Crystal & Space group & Case & Theory & Result \\
\hline
tetragonal NbAu & P4/nmm & on the lattice of NbW & DFT (PBEsol) & N(E) within ~0.2 eV of E_F 0.642 states/eV per atom \\
cubic Li2AuGa & F-43m & at 5 GPa & DFT (r2SCAN) & N(E) within ~0.2 eV of E_F 0.269 states/eV per atom; mean Fermi speed 11.22 10⁵ m/s \\
orthorhombic BiSbTe3 & Immm & - & DFT (PBEsol) & N(E) within ~0.2 eV of E_F 0.626 states/eV per atom \\
alpha-W2C & P-3m1 & - & DFT (PBEsol) & N(E) within ~0.2 eV of E_F 0.466 states/eV per atom; mean Fermi speed 6.903 10⁵ m/s; energy relative to the P-31m phase 58.84 meV/atom \\
rhombohedral PbHgTe2 & R-3m & at 1 GPa & DFT (PBE) & N(E) within ~0.2 eV of E_F 0.353 states/eV per atom; mean Fermi speed 6.398 10⁵ m/s \\
trigonal GePbCSn & P3m1 & - & DFT (PBEsol) & N(E) within ~0.2 eV of E_F 0.284 states/eV per atom \\
monoclinic Fe2GaP & P21 & +4.5% biaxial strain in the (001) plane & DFT (LDA) & N(E) within ~0.2 eV of E_F 0.697 states/eV per atom; spin polarization near E_F -67.47 %; maximum local spin moment 1.177 μ_B \\
rock-salt LaSe & Fm-3m & at 3 GPa & DFT (PBEsol) & N(E) within ~0.2 eV of E_F 0.557 states/eV per atom; mean Fermi speed 7.281 10⁵ m/s \\